Calculated properties

LDA on r2SCAN+rVV10 geometries predicts that a free-standing (01-12) film of 8 cation layers cut from α (corundum, R-3c) Ga2O3 (indexed on a 5.0 × 5.0 × 13.4 Å cell, with 3 H2O taken up on each face per 27 Å² cell) (remark: not checked against measurements) has an energy relative to the bulk β (C2/m) phase and free H2O at 0 K of -263.9 meV per cation and an energy of the crystal that it was cut from relative to the bulk β (C2/m) phase of -6.1 meV per cation.